First-principles data

V_O with added F near the a-HfO₂/a-InGa₃Zn₂O₈ interface, d_int = 2.5 Å (in a-InGa₃Zn₂O₈, from interface #1) by r²SCAN (remark: one site in one model; includes a wider rearrangement of the stack; a lower structure may be missing; not checked against measurements) -> binding energy of F relative to interstitial F at 5.4 Å into the amorphous InGa₃Zn₂O₈, positive for bound, E_F at the a-InGa₃Zn₂O₈ VBM 0.17 eV, binding energy relative to interstitial F 5.4 Å into amorphous InGa₃Zn₂O₈, bound positive, midgap Fermi level of amorphous InGa₃Zn₂O₈ 1.61 eV, binding energy of F relative to interstitial F at 5.4 Å into the amorphous InGa₃Zn₂O₈, positive for bound, E_F at the a-InGa₃Zn₂O₈ CBM 1.61 eV